{"compound": "ZnCoIrO6", "space_group": "P-31c", "method": "r²SCAN+U", "√⟨u²⟩ per Cartesian component for Zn at 0 K [Å]": 0.044, "√⟨u²⟩ per Cartesian component for Co at 0 K [Å]": 0.035, "√⟨u²⟩ per Cartesian component for Ir at 0 K [Å]": 0.026, "√⟨u²⟩ per Cartesian component for O at 0 K [Å]": 0.052}